## amorphous Zn50Ga23Sn15W12 oxide
r²SCAN+rVV10 results
remark: a learned potential made the glass
harmonic specific heat at 500 K: 0.495 J g⁻¹ K⁻¹
harmonic specific heat at 600 K: 0.511 J g⁻¹ K⁻¹

## WIrFe metallic glass (atomic ratio W:Ir:Fe = 58:25:17)
r2SCAN results
remark: a learned potential made the glass; some cells are partly ordered
harmonic specific heat at 500 K: 0.149 J g⁻¹ K⁻¹
harmonic specific heat at 600 K: 0.150 J g⁻¹ K⁻¹

## a-SiC:H (31 at.% Si, 38 at.% C and 31 at.% H, mass density 2.325 g cm⁻³)
r²SCAN+rVV10 results
remark: a learned potential made the glass
harmonic specific heat at 500 K: 1.24 J g⁻¹ K⁻¹
harmonic specific heat at 600 K: 1.35 J g⁻¹ K⁻¹

## a-InGeTeSe (atomic ratio In:Ge:Te:Se = 13:10:16:61)
r²SCAN+rVV10 results
remark: a learned potential made the glass
harmonic specific heat at 100 K: 0.202 J g⁻¹ K⁻¹
harmonic specific heat at 150 K: 0.235 J g⁻¹ K⁻¹
harmonic specific heat at 200 K: 0.250 J g⁻¹ K⁻¹
harmonic specific heat at 250 K: 0.259 J g⁻¹ K⁻¹
harmonic specific heat at 300 K: 0.263 J g⁻¹ K⁻¹
harmonic specific heat at 400 K: 0.268 J g⁻¹ K⁻¹

## a-GeSe (atomic ratio Ge:Se = 12:88)
r²SCAN+rVV10 results
remark: a learned potential made the glass
harmonic specific heat at 500 K: 0.313 J g⁻¹ K⁻¹
harmonic specific heat at 600 K: 0.315 J g⁻¹ K⁻¹

## a-GaGeSe (atomic ratio Ga:Ge:Se = 15:25:60)
r²SCAN+rVV10 results
remark: a learned potential made the glass
harmonic specific heat at 500 K: 0.322 J g⁻¹ K⁻¹
harmonic specific heat at 600 K: 0.324 J g⁻¹ K⁻¹

## a-Si18B8.3P5.9Zn2.4O65.5
r²SCAN+rVV10 results
remark: a learned potential made the glass
harmonic specific heat at 500 K: 0.962 J g⁻¹ K⁻¹
harmonic specific heat at 600 K: 1.03 J g⁻¹ K⁻¹

## amorphous Co67B12Fe11Y10
r2SCAN results
remark: a learned potential made the glass
harmonic specific heat at 100 K: 0.235 J g⁻¹ K⁻¹
harmonic specific heat at 150 K: 0.314 J g⁻¹ K⁻¹
harmonic specific heat at 200 K: 0.358 J g⁻¹ K⁻¹
harmonic specific heat at 250 K: 0.384 J g⁻¹ K⁻¹
harmonic specific heat at 300 K: 0.400 J g⁻¹ K⁻¹
harmonic specific heat at 400 K: 0.418 J g⁻¹ K⁻¹

## amorphous W67N28P5
r2SCAN results
remark: a learned potential made the glass
harmonic specific heat at 100 K: 0.0992 J g⁻¹ K⁻¹
harmonic specific heat at 150 K: 0.126 J g⁻¹ K⁻¹
harmonic specific heat at 200 K: 0.144 J g⁻¹ K⁻¹
harmonic specific heat at 250 K: 0.156 J g⁻¹ K⁻¹
harmonic specific heat at 300 K: 0.164 J g⁻¹ K⁻¹
harmonic specific heat at 400 K: 0.175 J g⁻¹ K⁻¹

## a-Ti16.3La10.9Nb6.8O66
r²SCAN+rVV10 results
remark: a learned potential made the glass
harmonic specific heat at 100 K: 0.199 J g⁻¹ K⁻¹
harmonic specific heat at 150 K: 0.300 J g⁻¹ K⁻¹
harmonic specific heat at 200 K: 0.376 J g⁻¹ K⁻¹
harmonic specific heat at 250 K: 0.433 J g⁻¹ K⁻¹
harmonic specific heat at 300 K: 0.475 J g⁻¹ K⁻¹
harmonic specific heat at 400 K: 0.528 J g⁻¹ K⁻¹

## a-Ta21.4Zr8.3O70.2
r²SCAN+rVV10 results
remark: a learned potential made the glass
harmonic specific heat at 100 K: 0.137 J g⁻¹ K⁻¹
harmonic specific heat at 150 K: 0.203 J g⁻¹ K⁻¹
harmonic specific heat at 200 K: 0.254 J g⁻¹ K⁻¹
harmonic specific heat at 250 K: 0.292 J g⁻¹ K⁻¹
harmonic specific heat at 300 K: 0.321 J g⁻¹ K⁻¹
harmonic specific heat at 400 K: 0.359 J g⁻¹ K⁻¹

## a-Zn23.1Si7.7W7.7O61.5
r²SCAN+rVV10 results
remark: a learned potential made the glass
harmonic specific heat at 100 K: 0.206 J g⁻¹ K⁻¹
harmonic specific heat at 150 K: 0.291 J g⁻¹ K⁻¹
harmonic specific heat at 200 K: 0.354 J g⁻¹ K⁻¹
harmonic specific heat at 250 K: 0.403 J g⁻¹ K⁻¹
harmonic specific heat at 300 K: 0.440 J g⁻¹ K⁻¹
harmonic specific heat at 400 K: 0.493 J g⁻¹ K⁻¹

## a-In18Ga11.1W6.8O64.1
r²SCAN+rVV10 results
remark: a learned potential made the glass
harmonic specific heat at 100 K: 0.169 J g⁻¹ K⁻¹
harmonic specific heat at 150 K: 0.242 J g⁻¹ K⁻¹
harmonic specific heat at 200 K: 0.297 J g⁻¹ K⁻¹
harmonic specific heat at 250 K: 0.339 J g⁻¹ K⁻¹
harmonic specific heat at 300 K: 0.369 J g⁻¹ K⁻¹
harmonic specific heat at 400 K: 0.410 J g⁻¹ K⁻¹

## a-GeSbSe (atomic ratio Ge:Sb:Se = 31:16:53)
r²SCAN+rVV10 results
remark: a learned potential made the glass
harmonic specific heat at 100 K: 0.215 J g⁻¹ K⁻¹
harmonic specific heat at 150 K: 0.253 J g⁻¹ K⁻¹
harmonic specific heat at 200 K: 0.270 J g⁻¹ K⁻¹
harmonic specific heat at 250 K: 0.279 J g⁻¹ K⁻¹
harmonic specific heat at 300 K: 0.284 J g⁻¹ K⁻¹
harmonic specific heat at 400 K: 0.290 J g⁻¹ K⁻¹

## amorphous Hf58La23Ta19 oxide
r²SCAN+rVV10 results
remark: a learned potential made the glass
harmonic specific heat at 500 K: 0.331 J g⁻¹ K⁻¹
harmonic specific heat at 600 K: 0.342 J g⁻¹ K⁻¹

## a-GeTeSe (atomic ratio Ge:Te:Se = 27:17:56)
r²SCAN+rVV10 results
remark: a learned potential made the glass
harmonic specific heat at 500 K: 0.286 J g⁻¹ K⁻¹
harmonic specific heat at 600 K: 0.288 J g⁻¹ K⁻¹

## a-Sn17.4Zn11.1Zr8.5O63
r²SCAN+rVV10 results
remark: a learned potential made the glass
harmonic specific heat at 500 K: 0.490 J g⁻¹ K⁻¹
harmonic specific heat at 600 K: 0.505 J g⁻¹ K⁻¹

## a-Hf20.5Sc15.4O64.1
r²SCAN+rVV10 results
remark: a learned potential made the glass
harmonic specific heat at 100 K: 0.137 J g⁻¹ K⁻¹
harmonic specific heat at 150 K: 0.214 J g⁻¹ K⁻¹
harmonic specific heat at 200 K: 0.275 J g⁻¹ K⁻¹
harmonic specific heat at 250 K: 0.320 J g⁻¹ K⁻¹
harmonic specific heat at 300 K: 0.353 J g⁻¹ K⁻¹
harmonic specific heat at 400 K: 0.393 J g⁻¹ K⁻¹

## amorphous Si39Ca37B24 oxide
r²SCAN+rVV10 results
remark: a learned potential made the glass
harmonic specific heat at 500 K: 0.960 J g⁻¹ K⁻¹
harmonic specific heat at 600 K: 1.02 J g⁻¹ K⁻¹

## a-Hf20.1Y8.4Al7.1La6.3O29.1N29.1
r²SCAN+rVV10 results
remark: a learned potential made the glass
harmonic specific heat at 500 K: 0.356 J g⁻¹ K⁻¹
harmonic specific heat at 600 K: 0.368 J g⁻¹ K⁻¹

## MoNbNi metallic glass (atomic ratio Mo:Nb:Ni = 50:32:18)
r2SCAN results
remark: a learned potential made the glass; some cells are partly ordered
harmonic specific heat at 100 K: 0.179 J g⁻¹ K⁻¹
harmonic specific heat at 150 K: 0.226 J g⁻¹ K⁻¹
harmonic specific heat at 200 K: 0.248 J g⁻¹ K⁻¹
harmonic specific heat at 250 K: 0.260 J g⁻¹ K⁻¹
harmonic specific heat at 300 K: 0.266 J g⁻¹ K⁻¹
harmonic specific heat at 400 K: 0.273 J g⁻¹ K⁻¹

## a-Hf17Al16.2La1.8Si1.8O60N3.2
r²SCAN+rVV10 results
remark: a learned potential made the glass
harmonic specific heat at 100 K: 0.137 J g⁻¹ K⁻¹
harmonic specific heat at 150 K: 0.214 J g⁻¹ K⁻¹
harmonic specific heat at 200 K: 0.278 J g⁻¹ K⁻¹
harmonic specific heat at 250 K: 0.329 J g⁻¹ K⁻¹
harmonic specific heat at 300 K: 0.368 J g⁻¹ K⁻¹
harmonic specific heat at 400 K: 0.420 J g⁻¹ K⁻¹

## Co9P metallic glass
r2SCAN results
remark: a learned potential made the glass; some cells are partly ordered
harmonic specific heat at 500 K: 0.430 J g⁻¹ K⁻¹
harmonic specific heat at 600 K: 0.434 J g⁻¹ K⁻¹

## a-Sb3Se7
r²SCAN+rVV10 results
remark: a learned potential made the glass
harmonic specific heat at 100 K: 0.207 J g⁻¹ K⁻¹
harmonic specific heat at 150 K: 0.238 J g⁻¹ K⁻¹
harmonic specific heat at 200 K: 0.251 J g⁻¹ K⁻¹
harmonic specific heat at 250 K: 0.258 J g⁻¹ K⁻¹
harmonic specific heat at 300 K: 0.262 J g⁻¹ K⁻¹
harmonic specific heat at 400 K: 0.266 J g⁻¹ K⁻¹

## amorphous Ta52Ti21Ge20Nb7 oxide
r²SCAN+rVV10 results
remark: a learned potential made the glass
harmonic specific heat at 100 K: 0.154 J g⁻¹ K⁻¹
harmonic specific heat at 150 K: 0.230 J g⁻¹ K⁻¹
harmonic specific heat at 200 K: 0.289 J g⁻¹ K⁻¹
harmonic specific heat at 250 K: 0.334 J g⁻¹ K⁻¹
harmonic specific heat at 300 K: 0.368 J g⁻¹ K⁻¹
harmonic specific heat at 400 K: 0.415 J g⁻¹ K⁻¹

## a-Zr26.5Zn10.3O63.2
r²SCAN+rVV10 results
remark: a learned potential made the glass
harmonic specific heat at 100 K: 0.190 J g⁻¹ K⁻¹
harmonic specific heat at 150 K: 0.292 J g⁻¹ K⁻¹
harmonic specific heat at 200 K: 0.371 J g⁻¹ K⁻¹
harmonic specific heat at 250 K: 0.428 J g⁻¹ K⁻¹
harmonic specific heat at 300 K: 0.469 J g⁻¹ K⁻¹
harmonic specific heat at 400 K: 0.520 J g⁻¹ K⁻¹

## a-AsTeSe (atomic ratio As:Te:Se = 38:26:36)
r²SCAN+rVV10 results
remark: a learned potential made the glass
harmonic specific heat at 100 K: 0.204 J g⁻¹ K⁻¹
harmonic specific heat at 150 K: 0.237 J g⁻¹ K⁻¹
harmonic specific heat at 200 K: 0.253 J g⁻¹ K⁻¹
harmonic specific heat at 250 K: 0.261 J g⁻¹ K⁻¹
harmonic specific heat at 300 K: 0.265 J g⁻¹ K⁻¹
harmonic specific heat at 400 K: 0.270 J g⁻¹ K⁻¹

## a-In27.6Zn15.5O56.9
r²SCAN+rVV10 results
remark: a learned potential made the glass
harmonic specific heat at 100 K: 0.184 J g⁻¹ K⁻¹
harmonic specific heat at 150 K: 0.263 J g⁻¹ K⁻¹
harmonic specific heat at 200 K: 0.323 J g⁻¹ K⁻¹
harmonic specific heat at 250 K: 0.365 J g⁻¹ K⁻¹
harmonic specific heat at 300 K: 0.394 J g⁻¹ K⁻¹
harmonic specific heat at 400 K: 0.430 J g⁻¹ K⁻¹

## a-Ta16Si8.6Hf6.1O69.3
r²SCAN+rVV10 results
remark: a learned potential made the glass
harmonic specific heat at 500 K: 0.400 J g⁻¹ K⁻¹
harmonic specific heat at 600 K: 0.418 J g⁻¹ K⁻¹

## amorphous Sn71In29 oxide
r²SCAN+rVV10 results
remark: a learned potential made the glass
harmonic specific heat at 100 K: 0.156 J g⁻¹ K⁻¹
harmonic specific heat at 150 K: 0.232 J g⁻¹ K⁻¹
harmonic specific heat at 200 K: 0.292 J g⁻¹ K⁻¹
harmonic specific heat at 250 K: 0.336 J g⁻¹ K⁻¹
harmonic specific heat at 300 K: 0.369 J g⁻¹ K⁻¹
harmonic specific heat at 400 K: 0.410 J g⁻¹ K⁻¹

## amorphous Ga20Ge18S50Se12
r²SCAN+rVV10 results
remark: a learned potential made the glass
harmonic specific heat at 500 K: 0.456 J g⁻¹ K⁻¹
harmonic specific heat at 600 K: 0.462 J g⁻¹ K⁻¹

## a-Hf15.7Si10.3Zr7.3O66.7
r²SCAN+rVV10 results
remark: a learned potential made the glass
harmonic specific heat at 500 K: 0.444 J g⁻¹ K⁻¹
harmonic specific heat at 600 K: 0.463 J g⁻¹ K⁻¹